Ta2Se3(10-1) deposited on AlInN2(010) [wurtzite (10-10)] was studied in r2SCAN+rVV10 (remark: this method failed a lab check: work of separation), where its work of separation equals 0.887 J m⁻². Within r2SCAN+rVV10, Pt(111) deposited on Be(0001) is found to have a work of separation of 4.82 J m⁻², a shortest nearest-neighbor distance across the interface of 2.17 Å and a work function of Pt minus that of Be of 0.377 eV. Fm-3m Pt(100) on Fm-3m LaSe(100) was studied in r2SCAN+rVV10, where its work of separation equals 3.20 J m⁻², its shortest nearest-neighbor distance across the interface equals 2.74 Å and its work function of Pt minus that of LaSe equals 3.61 eV. Within r2SCAN+rVV10, AlGaAs2(100) [zincblende (110)] deposited on LuN(100) is found to have a work of separation of 0.825 J m⁻², a shortest nearest-neighbor distance across the interface of 1.95 Å and an interfacial dipole shift of 2.11 eV. TiSe2(0001) deposited on Au(111) was studied in r2SCAN+rVV10, where its work of separation equals 0.840 J m⁻², its shortest nearest-neighbor distance across the interface equals 2.65 Å and its work function of TiSe2 minus that of Au equals 0.207 eV. Fm-3m LuS(100) on P4/mmm CoPt(001) was studied in r2SCAN+rVV10, where its work of separation equals 3.64 J m⁻², its shortest nearest-neighbor distance across the interface equals 2.87 Å and its work function of LuS minus that of CoPt equals -2.86 eV. Within r2SCAN+rVV10, Fe(110) deposited on Mg(10-10), lattice match 4 is found to have a work of separation of 2.51 J m⁻², a shortest nearest-neighbor distance across the interface of 2.62 Å and a work function of Fe minus that of Mg of 1.34 eV. Within r2SCAN+rVV10, CdCN2(01-12) deposited on Zn2PN3(100) is found to have a work of separation of 0.927 J m⁻², a shortest nearest-neighbor distance across the interface of 2.06 Å and an interfacial dipole shift of -0.270 eV. P-3m1 SiTe2(0001) on Pmc21 AlInN2(100) [wurtzite (11-20)] was studied in r2SCAN+rVV10 (remark: this method failed a lab check: work of separation), where its work of separation equals 0.504 J m⁻². Within r2SCAN+rVV10, Pd(100) deposited on LaCuO2(01-12) (remark: this method failed a lab check: work of separation) is found to have a work of separation of 1.52 J m⁻². Within r2SCAN+rVV10, Zr2Si(001) deposited on ScNi2(100) is found to have a work of separation of 4.04 J m⁻², a shortest nearest-neighbor distance across the interface of 2.35 Å and a work function of Zr2Si minus that of ScNi2 of 0.473 eV. Within r2SCAN+rVV10, AlSb(100) deposited on Ge(100) is found to have a work of separation of 1.34 J m⁻², a shortest nearest-neighbor distance across the interface of 2.44 Å and an interfacial dipole shift of 0.0793 eV. Ga2Se3(010) deposited on GaSb(110) was studied in r2SCAN+rVV10, where its work of separation equals 0.502 J m⁻², its shortest nearest-neighbor distance across the interface equals 2.42 Å and its interfacial dipole shift equals 0.136 eV. I41/amd HfSiO4(101) on P21/m ZrSe3(001) was studied in r2SCAN+rVV10, where its work of separation equals 0.480 J m⁻², its shortest nearest-neighbor distance across the interface equals 2.99 Å and its interfacial dipole shift equals 0.571 eV. Pm-3m SrTl(110) on F-43m AlP(110) was studied in r2SCAN+rVV10 (remark: this method failed a lab check: work of separation), where its work of separation equals 1.33 J m⁻². Within r2SCAN+rVV10, HfSiO4(110) deposited on BaAgP(10-10) is found to have a work of separation of 0.423 J m⁻², a shortest nearest-neighbor distance across the interface of 2.30 Å and an interfacial dipole shift of 0.602 eV. Pnma YCuS2(100) on I4/mcm BaTe2(101) was studied in r2SCAN+rVV10, where its work of separation equals 0.726 J m⁻², its shortest nearest-neighbor distance across the interface equals 2.99 Å and its interfacial dipole shift equals 1.01 eV. Dy(10-10) deposited on CaHCl(001) was studied in r2SCAN+rVV10 (remark: this method failed a lab check: work of separation), where its work of separation equals 0.430 J m⁻². P63mc BeO(10-10) on Fm-3m SrSe(100) was studied in r2SCAN+rVV10, where its work of separation equals 1.14 J m⁻², its shortest nearest-neighbor distance across the interface equals 2.43 Å and its interfacial dipole shift equals 0.911 eV. InTe(100) deposited on LaSe(100) was studied in r2SCAN+rVV10, where its work of separation equals 1.51 J m⁻², its shortest nearest-neighbor distance across the interface equals 3.36 Å and its work function of InTe minus that of LaSe equals 2.01 eV. BaH2(001) deposited on hexagonal CdS(10-10) was studied in r2SCAN+rVV10, where its work of separation equals 1.28 J m⁻², its shortest nearest-neighbor distance across the interface equals 1.83 Å and its interfacial dipole shift equals -1.81 eV. Within r2SCAN+rVV10, P21/c MoO2(010) on P213 PtAl(100) is found to have a work of separation of 1.16 J m⁻², a shortest nearest-neighbor distance across the interface of 1.78 Å and a work function of MoO2 minus that of PtAl of 1.47 eV. Within r2SCAN+rVV10, Fm-3m Co2MnGa(110) on Fm-3m Al(110) is found to have a work of separation of 3.58 J m⁻², a shortest nearest-neighbor distance across the interface of 2.37 Å and a work function of Co2MnGa minus that of Al of 0.599 eV. MgS(100) deposited on TlBiS2(0001) was studied in r2SCAN+rVV10, where its work of separation equals 0.226 J m⁻², its shortest nearest-neighbor distance across the interface equals 3.11 Å and its interfacial dipole shift equals -0.127 eV.